Computed values

Crystal  Space group  Functional  V/N [Å^3/atom]
Y2RuZnC  P4/mmm  DFT (r2SCAN)  19.0
CeLiCsS3  P21/m, no. 11  r2SCAN+rVV10  28.5
AuNaGeTe3  P21/m, no. 11  r2SCAN+rVV10  29.4
Ga5IrY  P4/mmm, no. 123  DFT (r2SCAN)  18.1